Computed values

According to r2SCAN+rVV10, a nearest-neighbor Cl_S–Cl_S pair on opposite sides of a free-standing 2H-WS2 monolayer (remark: such values missed their lab check) has a (0/-) defect level above the top of the valence band of 1.92 eV, a (0/-) defect level below the bottom of the conduction band of 0.05 eV and a Fermi-level position of the 0/-1 charge-state transition, with the vacuum level as zero of -4.03 eV.

According to hybrid DFT (HSE06), an Au-on-Ge substitution in ordered GeSe0.25S0.75 (P-1, #2) (an ordered alloy, on the 2i site with 2 S + 1 Se neighbours at a mean 2.48 Å) (remark: spin-orbit coupling matters here, and is left out; less sure for a partly filled d or f shell) has a (-/3-) defect level above the top of the valence band of 1.25 eV and a (-/3-) defect level below the bottom of the conduction band of 0.39 eV.

According to DFT (r2SCAN), C on O's site next to a vacancy of O in β-Ga2O3 (C2/m) (on the O site with 3 Ga neighbours at a mean 1.91 Å and the O site with 4 Ga neighbours at a mean 2.01 Å, net spin 0 μB at charge 0 and 1 μB at charge -1) (remark: one charge is never the lowest (negative U); this method missed its lab check) has a (0/-) defect level above the top of the valence band of 2.89 eV and a (0/-) defect level below the bottom of the conduction band of 0.13 eV.

At the dielectric-dependent range-separated hybrid r2SCAN level, boron interstitial embedded in the layer of an unsupported 1T-HfS2 monolayer (remark: such values missed their lab check) shows a (+/0) defect level above the top of the valence band of 2.29 eV, a (+/0) defect level below the bottom of the conduction band of 0.77 eV, a Fermi-level position of the +1/0 charge-state transition, with the vacuum level as zero of -5.21 eV, a (0/-) defect level above the top of the valence band of 2.41 eV, a (0/-) defect level below the bottom of the conduction band of 0.64 eV and a Fermi-level position of the 0/-1 charge-state transition, with the vacuum level as zero of -5.08 eV.

At the DFT (r2SCAN) level, a H interstitial defect in alpha-quartz germanium dioxide (net spin 0 μB at charge +1 and 1 μB at charge 0) (remark: one charge is never the lowest (negative U); this method missed its lab check) shows a (+/0) defect level above the top of the valence band of 4.15 eV and a (+/0) defect level below the bottom of the conduction band of 0.07 eV.

According to DFT (r2SCAN), a N-on-O substitution in periclase (magnesium oxide) (net spin 1 μB at charge 0 and 0 μB at charge -1) (remark: this method missed its lab check) has a (0/-) defect level above the top of the valence band of 1.77 eV and a (0/-) defect level below the bottom of the conduction band of 3.93 eV.

According to r2SCAN with HSE06 band edges + a hydrogenic model with r2SCAN's band mass, Si on In's site in InAl3P4 (P-43m) (an ordered alloy) (remark: the host's gap may be too narrow; this method missed its lab check) has a (+/0) defect level above the top of the valence band of 2.32 eV and a (+/0) defect level below the bottom of the conduction band of 0.08 eV.

At the DD-r2SCAN level, a Sc-on-Si substitution complexed with a vacant C site in 4H-silicon carbide (P63mc, #186) (on the hexagonal site of C and the quasi-cubic site of Si, net spin 1 μB at charge 0 and 0 μB at charge -1) (remark: the spin is unsure) shows a (0/-) defect level above the top of the valence band of 2.24 eV and a (0/-) defect level below the bottom of the conduction band of 1.26 eV.

According to HSE06 + a hydrogenic model with r2SCAN's band mass, a Cu interstitial defect in ordered Ga0.875Al0.125As (F-43m, #216) (an ordered alloy) (remark: a lower state may be missing; spin-orbit coupling matters here, and is left out; less sure for a partly filled d or f shell; this method missed its lab check) has a (+/0) defect level above the top of the valence band of 1.48 eV and a (+/0) defect level below the bottom of the conduction band of 0.00 eV.

At the DFT (r2SCAN) level, a Mn-on-Ga substitution complexed with a H interstitial defect in wurtzite gallium nitride (in its lowest form at each charge) (remark: the pair may not be bound; not checked against measurements) shows a (2+/+) defect level above the top of the valence band of 0.18 eV, a d(ET − EV)/dp, +2/+1 level of -2 meV/GPa and a rate of change with pressure of EC − ET for the (+2/+1) level of 37 meV/GPa.

At the DFT (r2SCAN) level, a Fe-on-Zr substitution in monoclinic zirconia (P21/c, #14) (net spin 6 μB at charge +2 and 5 μB at charge +1) (remark: the spin is unsure; one charge would lose its carrier to a band; the host itself traps this carrier about as well; this method missed its lab check) shows a (2+/+) defect level above the top of the valence band of -0.16 eV and a (2+/+) defect level below the bottom of the conduction band of 4.32 eV.

At the DD-RSH-CAM level, a Pb-on-Zn substitution in ordered ZnSe0.25S0.75 (P-43m, #215) (an ordered alloy) (remark: spin-orbit coupling matters here, and is left out) shows a (2+/+) defect level above the top of the valence band of 1.07 eV, a (2+/+) defect level below the bottom of the conduction band of 2.64 eV, a (+/0) defect level above the top of the valence band of 1.45 eV and a (+/0) defect level below the bottom of the conduction band of 2.25 eV.